Computed values

| Compound | Case | Theory | Remark | ¹¹⁵In Fermi contact hyperfine coupling [MHz] | ¹¹⁵In hyperfine coupling tensor principal component (smallest in magnitude) [MHz] | ¹¹⁵In HFCC (intermediate-magnitude principal component) [MHz] | ¹¹⁵In hyperfine interaction along the principal axis of strongest coupling [MHz] |
|---|---|---|---|---|---|---|---|
| low-density amorphous InGaZnO4 (5.53 g/cm³) | In atom (neighbours O at 2.07, 2.12, 2.18 and 2.34 Å; nearest metal Ga at 3.28 Å; 2.12 Å from the defect) with the most spin in its sphere at an O vacancy with one H 2.6 Å away (charge 0; as H on metal; the missing O was bonded to 4 In; the metals nearest to the vacant site are In at 2.1 Å, In at 2.2 Å, In at 2.6 Å, In at 2.7 Å and Ga at 3.6 Å) | LAK on r²SCAN geometries | not checked against measurements; a learned potential made the glass; the isotropic part lacks core polarization; this form is never the stable one in HSE06 | 2664 | 2570 | 2574 | 2847 |